Computed values

Calculations on tetragonal ordered Mg0.5Cd0.5GeP2 [I-4] (temperature: 300, mass of: Mg, mass: 112.4) with Boltzmann equation in the hybrid HSE06, with Mg's mass set to 112.4 yield an orientationally averaged κ_ph at T = 300 K from the BTE with HSE06 force constants and an artificial mass for one element of 16.57 W/mK, a lattice thermal conductivity along the most conductive direction at 300 K from the Boltzmann transport equation (HSE06, atomic mass of one element changed) of 16.69 W/mK, a phonon thermal conductivity κ_ph in the lowest-κ direction at 300 K, from the Boltzmann equation with the HSE06 hybrid functional and a modified mass for one element of 16.32 W/mK, a κ_L,max/κ_L,min at 300 K (HSE06 phonon BTE, mass of one element altered) of 1.02, an average isotopically pure lattice thermal conductivity at 300 K (BTE, HSE06, atomic mass of one element changed) of 17.59 W/mK and an average phonon linewidth-to-frequency ratio at 300 K from the HSE06 Boltzmann transport equation with the mass of one element altered of 0.67 %.